We ran r2SCAN ΔSCF on a vacancy–silicon defect pair (Vac_Zn–Si_Ga) in InGaZnO4 (P2/m) (Ga and Zn ordered in rows, charge -1, atom: O with 1 Si at 1.65 Å and 2 Zn at 2.00 to 2.04 Å, 1.6 Å from the defect) (remark: such values missed their lab check) and found that its ΔE_B(O 1s) relative to the same site in the perfect lattice is 0.33 eV, its O 1s core-level binding energy shift relative to the average over O sites in the perfect crystal is 0.40 eV, its initial-state O 1s binding-energy shift with respect to the corresponding site in the pristine crystal is -0.10 eV and its core-hole screening component of the oxygen 1s XPS chemical shift vs. the same crystallographic site in the defect-free crystal is 0.43 eV.
We ran r2SCAN+rVV10 on the etch step (*O)SiF3 + HCl(g) → *OH + SiClF3(g) (HCl breaking the last Si-O back bond; once the site has reacted with 2 HF) on α-cristobalite SiO2(101) with a surface F concentration of 4.9 × 10¹⁴ atoms/cm² (simulation cell of 1.63 nm²) (remark: this method missed its lab check on barriers) and found that its ΔE‡ relative to the adsorbed reactants is 1.37 eV, its energy of the transition state with respect to the infinitely separated reactants is 1.08 eV, its backward barrier from the surface-bound products is 1.04 eV and its overall energy barrier (largest increase from any state to a subsequent one, including desorption) is 1.37 eV.